First-principles data

a-SiO$_{2}$ with 4.1 surface OH sites per nm², band of the Hf-Cl stretch of Cl bonded to Hf (mixed with the torsion of OH bonded to Si; one mode per cell) at the reacting site before the step O-H* + O-HfCl3* → (O)2HfCl2* + HCl (earlier: HfCl4 binds at O-H and loses Cl as HCl), cell covering 1.5 square nanometres by r²SCAN+rVV10 (remark: one small patch, and a learned potential made the glass; less sure, as it couples to atoms that were held) -> relative contribution of the named vibration to the band 56 %